CoPd<sub>9</sub>Au<sub>2</sub> (space group P4/mmm) | r²SCAN | density of states at the Fermi energy including spin-orbit interaction: 0.93 per eV per atom
Y<sub>3</sub>Ir<sub>2</sub>Ag (space group P4/mmm) | r²SCAN | density of states at the Fermi energy including spin-orbit interaction: 0.55 per eV per atom
AgBiIn<sub>4</sub>Se<sub>8</sub> (space group R3m) | r2SCAN+rVV10 | density of states at the Fermi energy including spin-orbit interaction: 0.03 per eV per atom
W<sub>3</sub>Cr<sub>5</sub> (space group Amm2) | r²SCAN | density of states at the Fermi energy including spin-orbit interaction: 0.20 per eV per atom | cohesive energy with SOC: 4.86 eV per atom
Pd<sub>2</sub>PtAg<sub>5</sub> (space group Immm) | r²SCAN | density of states at the Fermi energy including spin-orbit interaction: 0.36 per eV per atom
GdReB<sub>4</sub> (space group Pbam) | r²SCAN | density of states at the Fermi energy including spin-orbit interaction: 0.24 per eV per atom
Hf<sub>3</sub>Fe<sub>4</sub>Al (space group P4/mmm) | r²SCAN | density of states at the Fermi energy including spin-orbit interaction: 0.33 per eV per atom | cohesive energy with SOC: 5.16 eV per atom
Sr<sub>2</sub>CoSnO<sub>6</sub> (space group P4/mmm) | r2SCAN+U | density of states at the Fermi energy including spin-orbit interaction: 0.05 per eV per atom